DFT results

- monoclinic Cd2Zn4S2Te3Se (space group Cm, #8): HSE06 calculated bandgap 1.6 eV
- LaCu2F6 (space group C2/m), (010) surface, 8.1 Å film: HSE06 calculated bandgap 0.8 eV
- orthorhombic HCdOF (space group Pmn21, #31): HSE06 calculated bandgap 3.7 eV
- monoclinic CuGe2As3 (space group Cc, #9): HSE06 calculated bandgap 0.2 eV
- monoclinic NbMoSe2Te2 (space group Cm, #8): HSE06+D3(BJ) calculated bandgap 0.0 eV
- rhombohedral Ni3Cu (space group R-3m, #166), (11-20) slab, 3.7 Å film: HSE06 calculated bandgap 0.0 eV
- monoclinic NbWMo (space group C2/m, #12), (100) slab, 7.8 Å film: HISS+SOC calculated bandgap 0.0 eV
- orthorhombic NiCo3B2 (space group Fmm2, #42): PBEsol calculated bandgap 0.0 eV